amorphous Ru30Ta45N25, melt-quenched
functional: GGA-PBEsol
remark: a learned potential made the glass
typical distance from N to the nearest N: 2.71 Å
typical distance from N to the nearest Ru: 2.65 Å
typical distance from N to the nearest Ta: 2.06 Å
typical distance from Ru to the nearest Ru: 2.63 Å
typical distance from Ru to the nearest Ta: 2.54 Å
typical distance from Ta to the nearest Ta: 2.90 Å